DFT results

* 4H-SiC (P63mc), Cu on Si's site, 4H polytype, hexagonal (h) Si site, charge -2, 1 unpaired electron, no free-carrier scattering, 1e20 defects/cm³, averaged over directions: HSE06 (partly with r2SCAN force constants) + T-matrix and Boltzmann transport (remark: the same calculation in r2SCAN missed its lab check on dopants that give free carriers; leaves out scattering by the defect's spin or reorientation; rough, as its electronic state depends on the k-points) κ_L (300 K, defect mass perturbation only) 271 W/(m K)
* beta-silicon nitride, lead substituting for silicon (Pb(Si)), uncharged defects, concentration 1×10^20 cm^-3: PBEsol (partly with r2SCAN force constants) + T-matrix and Boltzmann transport (remark: the same calculation in r2SCAN missed its lab check; this method makes the pure crystal's conductivity far too high) κ_lat perpendicular to c at room temperature 34.4 W/(m K), κ_L ∥ c at room temperature 67.7 W/(m K)
* wurtzite aluminum nitride (P63mc), chromium substituting for aluminum (Cr(Al)), charge q = 0, 2S = 3, n_def = 1×10²⁰ cm⁻³, direction-averaged: PBEsol (partly with r2SCAN force constants) + T-matrix and Boltzmann transport (remark: the same calculation in r2SCAN missed its lab check; leaves out scattering by the defect's spin or reorientation; from a small supercell, whose images affect the defect strongly; the force constants are rough; sensitive to a small gap between the defect's levels) κ_L (300 K, defect mass perturbation only) 221 W/(m K), LTC at room temperature with the defect modelled solely by changes in interatomic force constants 140 W/(m K)
* diamond-cubic germanium (Fd-3m), substitutional niobium dopant (Nb(Ge)), neutral charge state, 1 unpaired electron, off-site Nb, resembling a vacancy–interstitial pair: HSE06 (partly with r2SCAN force constants) + T-matrix and Boltzmann transport (remark: the same calculation in r2SCAN missed its lab check; leaves out scattering by the defect's spin or reorientation; rough, as its electronic state depends on the k-points) κ_L at room temperature with 1 × 10¹⁷ defects/cm³ 66.3 W/(m K), lattice thermal conductivity at room temperature for a defect concentration of 1 × 10¹⁸ cm⁻³ 64.9 W/(m K), lattice thermal conductivity (LTC) with 1 × 10^19 defects/cm^3 at room temperature 55.2 W/(m K), lattice thermal conductivity at room temperature for a defect concentration of 1 × 10²⁰ cm⁻³ 30.7 W/(m K)